formula & symmetry & theory & result & experimental value \\
\hline
K$_3$SbO$_4$ & P2/c & r2SCAN+rVV10 & computed energy gap 2.72 eV & - \\
Ca3Ti2O7 & Cmc21 & r²SCAN & enthalpy of formation -3.40 eV atom⁻¹ & formation enthalpy -3.4582 eV/atom (298 K) \\